bare W(110) slab, reaction C4H9S* → C4H8 + SH* at a full inhibitor layer of butanethiol (bound by BuSH → C4H9S* + ½ H2; 6.1 per nm²), simulation cell cross-section 1.48 nm²; RPBE//r²SCAN+rVV10 (remark: r2SCAN+rVV10 missed its lab check on layers' densities and losses); ΔE‡: 1.94 eV; max ΔE‡ from a minimum on the path: 1.73 eV; ΔE_rxn (adsorbed products): 1.60 eV; ΔEr (gaseous product desorbed): 0.41 eV; energy cost of desorbing the volatile by-product: -1.19 eV
4H-SiC(0001) with 1 ML of H (one atop each surface Si), reaction Si-H* + Ru(tmm)(CO)3 → Si-Ru(CO)3(tmm·H)* (Ru(tmm)(CO)3 = tricarbonyl(trimethylenemethane)ruthenium), simulation cell cross-section 0.98 nm²; HSE06-D3(BJ)//r²SCAN+rVV10 (remark: r2SCAN+rVV10 missed its lab check on barriers; on the hexagonally stacked one of this polytype's two terraces); activation barrier relative to the adsorbed state: 1.96 eV; apparent barrier (transition state vs. separated reactants): 1.50 eV
clean TiN (100) facet, reaction [CH3O3S]* + MoO2Cl2 → Cl* + [CH3O3S]MoO2Cl* at a full inhibitor layer of methanesulfonic acid (bound by MeSO3H → CH3SO3* + ½ H2; 5.6 per nm²), simulation cell cross-section 1.78 nm²; rev-vdW-DF2//r²SCAN+rVV10 (remark: not checked against measurements; from a constrained structure, not a true saddle; its electronic state is in doubt); activation barrier relative to the adsorbed state: 4.64 eV
Ru(C6H6)(chd)-exposed amorphous HfO2 (6.7 OH·nm⁻²) carrying O-Ru(C6H6)(chd·H)* from reaction with O-H*, reaction Ru(C6H6)(chd·H)* + H2 → RuH(C6H6)* + chd·H2, simulation cell cross-section 1.19 nm²; ωB97M-V//r²SCAN+rVV10 (remark: not checked against measurements; a lower path may exist; one patch of a glass that a learned potential made; other bonds change too); activation barrier relative to the adsorbed state: 0.70 eV; apparent barrier (transition state vs. separated reactants): 0.56 eV
NH2- and H-passivated Si(100)-(2×1) with one of each on every dimer and the NH2 groups lined up on a single side of the row, reaction Si-H* + Ru(dmbd)(CO)3 → Si-Ru(CO)3(dmbd·H)* (Ru(dmbd)(CO)3 = tricarbonyl(2,3-dimethylbutadiene)ruthenium), simulation cell cross-section 1.18 nm²; ωB97M-V//r²SCAN+rVV10 (remark: r2SCAN+rVV10 missed its lab check on barriers; the saddle may be that of another motion); activation barrier relative to the adsorbed state: 1.72 eV; apparent barrier (transition state vs. separated reactants): 1.06 eV
bare Cu(111) slab, reaction Al(iBu)3 → Al(iBu)2* + iBu* (Al(iBu)3 = triisobutylaluminium), simulation cell cross-section 1.48 nm²; r²SCAN+rVV10 (remark: this method missed its lab check on barriers); activation barrier relative to the adsorbed state: 0.18 eV; apparent barrier (transition state vs. separated reactants): -1.66 eV
bare Ru(10-10), reaction MoF6 → MoF5* + F*, 0.92 nm² cell; optB88-vdW//r²SCAN+rVV10 (remark: r2SCAN+rVV10 missed its lab check on barriers; its electronic state is in doubt; r2SCAN+rVV10's magnetism here may be an artefact); activation barrier relative to the adsorbed state: 0.17 eV; apparent barrier (transition state vs. separated reactants): -2.65 eV
a-Si3N4 with 4.3 F/nm² and 4.3 NH/nm², reaction Hf(OtBu)4 → Hf(OtBu)3* + OtBu* (opening one of the surface's Si-N bonds; Hf(OtBu)4 = tetrakis(tert-butoxo)hafnium), simulation cell cross-section 1.16 nm²; optB88-vdW//r²SCAN+rVV10 (remark: r2SCAN+rVV10 missed its lab check on barriers; a higher saddle may lie on the way; crowded by its periodic images; its edge-sharing tetrahedra may be unusually reactive; one patch of a glass that a learned potential made; the slab has a lower form); activation barrier relative to the adsorbed state: 0.54 eV; apparent barrier (transition state vs. separated reactants): -1.07 eV
OH-terminated amorphous SiO2 (4.1 OH nm⁻²), reaction AlHMe2 → AlC2H6* + H* (AlHMe2 = hydridodimethylaluminium), simulation cell cross-section 1.45 nm²; rev-vdW-DF2//r²SCAN+rVV10 (remark: r2SCAN+rVV10 missed its lab check on barriers; one patch of a glass that a learned potential made; the slab has a lower form); activation barrier relative to the adsorbed state: 1.16 eV; apparent barrier (transition state vs. separated reactants): -0.04 eV
bare cubic TaN(100), distorted, reaction Ru(dmbd)(CO)3 → C9H9O3Ru* + H* (by C-H scission, with the H going to the surface's N; Ru(dmbd)(CO)3 = tricarbonyl(2,3-dimethylbutadiene)ruthenium), 1.54 nm² cell; RPBE//r²SCAN+rVV10 (remark: r2SCAN+rVV10 missed its lab check on barriers; a structure isn't fully relaxed; includes a rearrangement of the surface; its electronic state is in doubt; the adsorbed molecule has a nearly broken bond; the ideal slab's distortion is peculiar to this cell); activation barrier relative to the adsorbed state: 2.03 eV
amorphous-like RuO2 layer on Ru(0001) with 3.8 surface OH per nm² (modelling Ru's native oxide), reaction O-H* + HfCp(OMe)3 → O-Hf(OMe)3* + CpH (HfCp(OMe)3 = (cyclopentadienyl)trimethoxohafnium), simulation cell cross-section 1.57 nm²; RPBE//r²SCAN+rVV10 (remark: r2SCAN+rVV10 missed its lab check on barriers; includes a change of the surface's moments; includes a rearrangement of the surface; its electronic state is in doubt; one patch of a glass that a learned potential made); activation barrier relative to the adsorbed state: 1.23 eV
amorphous Al2O3 carrying chemisorbed O-Ru(EtCp)* (from Ru(EtCp)(NC4H4) + O-H*, pyrrole eliminated), 7.2 OH per nm², reaction Ru(EtCp)* + H2 → RuH* + EtCpH, simulation cell cross-section 1.11 nm²; HSE06-D3(BJ)//r²SCAN+rVV10 (remark: not checked against measurements; from a constrained structure, not a true saddle; one patch of a glass that a learned potential made; the precursor's own reaction is doubtful; the reference surface relaxed to a lower form; the slab has a lower form); activation barrier relative to the adsorbed state: 0.90 eV; apparent barrier (transition state vs. separated reactants): 0.62 eV